Calculated properties

orthorhombic Y2AlSi3 (Imm2, no. 44) by DFT-PBEsol → ρ_calc 4.15 g cm⁻³, total density of states (TDOS) at E_F 0.46 per eV per atom
rhombohedral Hg2TaS2 (R-3m, no. 166) by vdW-DF-cx → ρ_calc 10.04 g cm⁻³, E_hull (compound itself excluded from the hull) 18 meV/atom, total density of states (TDOS) at E_F 0.60 per eV per atom
demicheleite-(I) (BiSI) (Pnma, no. 62) by r2SCAN+rVV10 → ρ_calc 6.59 g cm⁻³, E_hull (compound itself excluded from the hull) -21 meV/atom, cohesive energy E_c 2.86 eV/atom; vs experimental value: density 6.6 g/cm³ (paraelectric phase I)
trigonal La2O2Te (P-3m1, no. 164) by DFT-r2SCAN → ρ_calc 6.41 g cm⁻³, cohesive energy E_c 6.35 eV/atom
rhombohedral CsTlH (R-3m, no. 166) by DFT-HSE06 → ρ_calc 5.62 g cm⁻³
Th2ZnSi3 (P-6m2) by DFT-r2SCAN → ρ_calc 8.17 g cm⁻³, E_hull (compound itself excluded from the hull) -6 meV/atom, cohesive energy E_c 5.22 eV/atom, total density of states (TDOS) at E_F 0.45 per eV per atom
orthorhombic LaF3 (Pmmn, no. 59) by DFT-r2SCAN → ρ_calc 6.42 g cm⁻³, E_hull (compound itself excluded from the hull) 95 meV/atom, cohesive energy E_c 6.06 eV/atom; vs experimental value: LaF3 (P-3c1): density 5.93 g/cm³, cohesive energy 6.13 eV per atom (heats of formation)
trigonal Na3BaSrN (P-3m1, no. 164) by DFT-r2SCAN → ρ_calc 2.39 g cm⁻³, E_hull (compound itself excluded from the hull) 3 meV/atom, cohesive energy E_c 2.29 eV/atom, total density of states (TDOS) at E_F 0.38 per eV per atom
rhombohedral KCa9 (R-3m, no. 166) by DFT-r2SCAN → ρ_calc 1.47 g cm⁻³, cohesive energy E_c 1.94 eV/atom
RbPtTl (P21/m) by DFT-r2SCAN → ρ_calc 8.20 g cm⁻³, E_hull (compound itself excluded from the hull) -4 meV/atom, total density of states (TDOS) at E_F 0.19 per eV per atom
CaLa4Ti4O15 (P-3c1) by DFT-r2SCAN → ρ_calc 5.87 g cm⁻³, E_hull (compound itself excluded from the hull) 14 meV/atom, cohesive energy E_c 6.90 eV/atom
tetragonal NbMoH4 (P4/mmm, no. 123) by DFT-r2SCAN → ρ_calc 7.18 g cm⁻³, E_hull (compound itself excluded from the hull) 21 meV/atom, cohesive energy E_c 3.68 eV/atom, total density of states (TDOS) at E_F 0.28 per eV per atom
ZnB28N28 (P321) by r2SCAN+D4 → ρ_calc 2.01 g cm⁻³, E_hull (compound itself excluded from the hull) 39 meV/atom
hexagonal MoS2 (P6_3/mmc, no. 194) by DFT-r2SCAN → ρ_calc 4.66 g cm⁻³, cohesive energy E_c 4.82 eV/atom; vs experimental value: density 5060 kg/m³ (hexagonal, 298 K), cohesive energy 1488.1 kJ/mol (molybdenite-2H, 298 K, enthalpy of atomisation from thermochemical data)
orthorhombic CsYZnTe3 (Cmcm, no. 63) by r2SCAN+rVV10 → ρ_calc 5.21 g cm⁻³, E_hull (compound itself excluded from the hull) -20 meV/atom, cohesive energy E_c 3.70 eV/atom; vs experimental value: density 5.229 g/cm³ (orthorhombic, 153 K, calculated from X-ray cell)
tetragonal Ba2HgTeO6 (I4/m, no. 87) by r2SCAN+rVV10 → ρ_calc 7.74 g cm⁻³, E_hull (compound itself excluded from the hull) -18 meV/atom, cohesive energy E_c 4.49 eV/atom
LaRh2Si2N (I4/mmm) by DFT-r2SCAN → ρ_calc 7.24 g cm⁻³, E_hull (compound itself excluded from the hull) -19 meV/atom, cohesive energy E_c 6.09 eV/atom, total density of states (TDOS) at E_F 0.34 per eV per atom
chalcopyrite MgSiP2 (I-42d) by r2SCAN+rVV10 → ρ_calc 2.29 g cm⁻³, E_hull (compound itself excluded from the hull) -78 meV/atom, cohesive energy E_c 3.95 eV/atom; vs experimental value: density 2.296 g/cm³ (chalcopyrite, X-ray)
Sr2SnSe3 (Imm2) by r2SCAN+rVV10 → ρ_calc 4.94 g cm⁻³, cohesive energy E_c 4.29 eV/atom
tetragonal Rh2Ag5AlSi2 (P4/mmm, no. 123) by DFT-r2SCAN → ρ_calc 8.90 g cm⁻³, E_hull (compound itself excluded from the hull) 165 meV/atom, cohesive energy E_c 4.05 eV/atom, total density of states (TDOS) at E_F 0.34 per eV per atom
trigonal AlSiS3 (P-31m, no. 162) by r2SCAN+D4 → ρ_calc 2.56 g cm⁻³, E_hull (compound itself excluded from the hull) 49 meV/atom
orthorhombic NaCdSb3 (Cmc2_1, no. 36) by r2SCAN+rVV10 → ρ_calc 5.40 g cm⁻³, cohesive energy E_c 2.32 eV/atom, total density of states (TDOS) at E_F 0.033 per eV per atom
orthorhombic MgAgAl (Imma, no. 74) by DFT-r2SCAN → ρ_calc 4.88 g cm⁻³, E_hull (compound itself excluded from the hull) 10 meV/atom, cohesive energy E_c 2.86 eV/atom, total density of states (TDOS) at E_F 0.21 per eV per atom
NaBaP (P-62m) by optB86b-vdW → ρ_calc 3.80 g cm⁻³, E_hull (compound itself excluded from the hull) -75 meV/atom